Calculations on an O atom (bonded to 2 In and 1 Zn at 1.91 to 2.05 Å) in low-density a-InGaZnO$_4$ (ρ = 5.24 g/cm³) (defect-free, quenched sample 8) with r2SCAN with semicore states (remark: such values missed their lab check; a learned potential made the glass) yield a C_Q (e²qQ/h) of ¹⁷O of 5.73 MHz.